Calculated properties

At the GGA-PBEsol level, La2Zr2O7 (C2/m) shows a lowest optical phonon at the zone centre (negative if imaginary) of 82.93 cm⁻¹, a mean lattice thermal conductivity at 300 K of 5.080 W/(m K) and a mean lattice thermal conductivity at 300 K with a single isotope of each element of 5.087 W/(m K). As measured, La2Zr2O7 (pyrochlore, Fd-3m) has a thermal conductivity of 1.55 W/(m K) (approximate, at elevated temperature up to about 800 C).
According to r²SCAN0, Be2SSe (P-4m2) (-1.6% uniaxial strain along [110]) has a computed band gap of 4.3 eV.
At the r²SCAN-L level, SrPd₂Au₄ (I4/mmm) shows a density of states within about 0.2 eV of the Fermi level of 0.344 states/eV per atom.
According to SCAN, NbSi₂C₃ (I4̄m2) has a volume of 12 Å³ per atom.
At the SevenNet-0 (machine-learned potential) level, ScZn₄Al (F4̄3m) shows a shear modulus (Hill average) of 12.29 GPa, a Young's modulus (Hill average) of 35.07 GPa, an elastic constant C11 of 92.11 GPa, an elastic constant C12 of 73.32 GPa, an elastic constant C44 of 14.71 GPa and a Poisson's ratio (Hill average) of 0.426.
At the SevenNet-l3i5 (machine-learned potential) level, Sc2Mn3Ir (R-3m) shows a shear modulus (Hill average) of 34.62 GPa, a Young's modulus (Hill average) of 95.29 GPa, an elastic constant C11 of 160.0 GPa, an elastic constant C12 of 82.77 GPa, an elastic constant C13 of 109.7 GPa and an elastic constant C33 of 296.4 GPa.
At the PET-OMat-S (machine-learned potential) level, SrAuSb (P6₃/mmc) (remark: without LO-TO splitting) shows a highest zone-center phonon frequency of 141 cm⁻¹.
At the GGA-PBEsol level, MgCu₂HfTe₄ (I4̄2m) shows a volume of 29 Å³ per atom.
At the LDA level, MgHgSe2 (I-42d) (-2% uniaxial strain along [001]) shows a lowest optical phonon at the zone centre (negative if imaginary) of 17.29 cm⁻¹.
At the SevenNet-l3i5+D3(BJ) (machine-learned potential) level, LuBiO₂I₂ (P4mm) shows a formation energy of -2.1 eV per atom.
At the MS-PBEl level, InGdPtGe₂ (I4̄m2) shows a volume of 20 Å³ per atom.
According to PET-OMat-S+D3(BJ) (machine-learned potential), ordered Si₀.₇₅Ge₀.₂₅TeI (P1) ((010) biaxial strain, ε = -0.75%) (remark: without LO-TO splitting) has a highest zone-center phonon frequency of 466 cm⁻¹.
At the HSE06 level, HfZr2VN4 (I4/mmm) (remark: not the ground state) shows a density of states within about 0.2 eV of the Fermi level of 0.239 states/eV per atom, a spin polarisation near the Fermi level of 10.18 % and a largest spin moment on one atom of 2.089 μB.
At the HSE06 level, indium tantalate (F4̄3m) shows a computed smallest direct gap of 5.800 eV.
According to r²SCAN, RbMgAgTe₂ (I4̄m2) (uniaxial [001] strain of +1%) (remark: doubtful: two programs disagree under PBEsol) has a birefringence (extraordinary less ordinary index) of -0.155.
At the r²SCAN+SOC level, HgZn₂Sn₂Te₅ (Imm2) (remark: doubtful) shows a density of states within about 0.2 eV of the Fermi level of 0.258 states/eV per atom.
According to HSE06, SrGaN (P4/nmm) (uniaxial [100] strain of -1%) has a density of states within about 0.2 eV of the Fermi level of 0.149 states/eV per atom, an energy relative to the unstrained cell of 0.632 meV/atom and a uniaxial stress, positive in tension of -1.090 GPa.
At the r²SCAN level, Na₂AgTlBr₃Cl₃ (P1) shows a volume of 27 Å³ per atom.
At the SevenNet-l3i5 (machine-learned potential) level, FeCo2In3Ga (C2/m) shows a bulk modulus of 97 GPa.
According to optPBE-vdW, BaLaNi₂Bi₂ (P3̄m1) has a formation energy of -0.6 eV per atom.
At the HISS level, Sn₅PbAs₆ (Cm) (with the lattice vectors of Sn₅GeAs₆) shows a computed smallest direct gap of 0.529 eV.
At the rVV10 level, HfNbSnS₆ (R3) shows a lowest optical phonon at the zone centre (negative if imaginary) of 52.37 cm⁻¹.
According to AM05, AgInGa (Ima2) (remark: doubtful: it includes the strain energy of another functional's geometry) has a formation energy of 0.0 eV per atom.
At the RS-DDH level, CdY₂O₄ (Cmcm) shows a computed band gap of 4.9 eV.
At the r²SCAN0 level, WO3 (P4/nmm) (+3% shear strain between [001] and [110]) shows a computed band gap of 2.8 eV. Experiment gives unstrained WO3 (phase not stated) a band gap of 2.7 eV (indirect, approximate).
According to rVV10, TlGaSSe (P6₃mc) ((0001) biaxial strain, ε = +1.2%) has a strain normal to the (0001) plane of -0.862 %.
According to GGA-PBEsol, ordered Hg₀.₁₂₅Zn₀.₈₇₅S₀.₇₅Te₀.₂₅ (P3m1) ((0001) biaxial strain, ε = +1%) has an energy relative to the unstrained cell of 1.644 meV/atom and a mean in-plane stress, positive in tension of 1.196 GPa.
At the GGA-PBEsol level, Pb₄SnSTe₄ (R3̄m) (remark: doubtful) shows a mean lattice thermal conductivity at 300 K of 1.221 W/(m K), a lattice thermal conductivity along the c axis at 300 K of 1.348 W/(m K) and a mean lattice thermal conductivity at 300 K with a single isotope of each element of 1.224 W/(m K).
According to LDA, ordered Cd₀.₅Mg₀.₅S₀.₇₅Se₀.₂₅ (R3m) has a computed smallest direct gap of 1.617 eV.
At the GGA-PBEsol level, NbRu₂Cu (P4/mmm) shows an elastic constant C13 of 225.9 GPa, an elastic constant C33 of 332.2 GPa, an elastic constant C44 of 153.9 GPa, a Drude plasma energy (mean over directions) of 5.537 eV, a Drude plasma energy (in the basal plane) of 5.830 eV and a Drude plasma energy (along c) of 4.900 eV.
At the vdW-DF3-opt1 level, SrMgZnGa₂ (I4̄m2) (P = 1 GPa) shows a density of states within about 0.2 eV of the Fermi level of 0.416 states/eV per atom.
At the LDA level, zinc-blende CdTe (F-43m) (+1.6% uniaxial strain along [110]) shows a lowest optical phonon at the zone centre (negative if imaginary) of 148.0 cm⁻¹.